When a Cl atom (in Cl3W; bonded to W; one of 2 alike) of reacted WCl5 (split into Cl3W (on Al and Ru) and 2 × Cl (on Al and Ru)) on bare RuAl(110) (coverage 1.00 per nm²) is calculated with r2SCAN+rVV10 (remark: other products may be lower), the length of the Cl–W bond is 2.27 Å and the height h above the top non-H atom of the adsorbate-free slab is 3.3 Å.